Simulation summary

| Compound | System | Theory | Remark | ΔE_ads for the molecularly adsorbed state (negative = stable) [eV] |
|---|---|---|---|---|
| methylated amorphous SiO2 with 2.8 Si-CH3/nm² and 1.4 OH/nm² (model of SiOCH) | N,N-dimethylaniline adsorbed, 1.45 nm² surface unit cell | optB88-vdW//r2SCAN+rVV10 | not checked against measurements; one patch of a glass that a learned potential made; the slab may have a lower form | -1.11 |